When Ga-site Ti in wurtzite gallium(III) nitride in P6_3mc, #186 (charge 0, spin 1/2, about Cs symmetry, nucleus: Ga with 4 N at 1.94 to 1.95 Å, 3.2 Å from the atom with the most spin, mean of 2 alike) is calculated with r2SCAN on HSE06 geometries (remark: the isotropic part lacks core polarization; in a test radical the isotropic part was over 25% off the all-electron value), the gallium-69 contact hyperfine constant is 72.6 MHz and the anisotropic part (A∥ − a_iso)/2 of the ⁶⁹Ga hyperfine interaction is 2.14 MHz.